{"formula": "(CH₃)₃CNH₂ adsorbed on the Ni (111) facet", "xc": "rev-vdW-DF2", "shortest bond from adsorbate N to surface Ni [Å]": 2.03, "longest C-C bond length within the adsorbate [Å]": 1.54, "C-N bond length within the adsorbate [Å]": 1.51}